Simulation summary

HSE run on ordered Ge0.5Si0.5S2 (No. 82) finished: energy of formation = -0.54 eV per atom
r²SCAN run on Pd2PtAg (P4/mmm) finished: volume = 15.5 Å³ per atom
DD-PBE0 run on ordered Ga0.2Al0.8P (No. 82), +0.5% biaxial strain in the (110) plane finished: calculated band gap = 2.26 eV
evGW0@PBEsol run on GeTiO4 (Cc) (remark: doubtful: the step to a band edge, which was taken from another method's bands, may not hold here) finished: calculated band gap = 7.19 eV
HSE run on ordered Sc0.875Ga0.125N (No. 139), on the lattice of Sc7InN8 finished: mean distance to the nearest neighbour = 2.230 Å, mean distance from the Ga site to its 6 nearest neighbours = 2.239 Å
DFT-LDA run on OsAu5 (Cmmm) finished: density of states within about 0.2 eV of the Fermi level = 0.822 states/eV per atom
AK13 run on K2Li2ZrSe4 (C2/m) finished: mean electronic relative permittivity = 4.851, long-wavelength refractive index (mean over directions) = 2.203
GGA-PBEsol run on RbBiSeTe (No. 160) finished: mean electron mass = 0.14 electron masses